Calculated properties

We ran HSE on F_O in a-InGaZnO4 (cooling rate 3 K/ps) (O site originally coordinated by three In atoms at 2.06, 2.09 and 2.10 Å) (remark: a learned potential made the glass; not checked against measurements; one site in one model) and found that its O-vacancy filling reaction energy vs. ½F2 (q_empty = 0, q_filled = +1, E_F at CBM, favorable below zero) is -4.25 eV and its O-vacancy filling reaction energy vs. ½F2 (q_empty = +2, q_filled = +1, E_F at CBM, favorable below zero) is -5.06 eV.